[r²SCAN] CoSn2 [No. 140]: density = 9.04 g/cm³, cohesive energy = 3.64 eV/atom, states at Fermi level = 0.294 per eV per atom
[r²SCAN] NaLiS3 [No. 2]: density = 1.95 g/cm³, energy above competing phases = 55 meV/atom, cohesive energy = 3.12 eV/atom
[r²SCAN] Ti2Pd9Sb [P4/mmm]: density = 10.66 g/cm³, energy above competing phases = 22 meV/atom, cohesive energy = 4.63 eV/atom, states at Fermi level = 0.40 per eV per atom
[r²SCAN] KPbBiTeO6 [No. 146]: density = 6.96 g/cm³, energy above competing phases = 46 meV/atom, cohesive energy = 3.86 eV/atom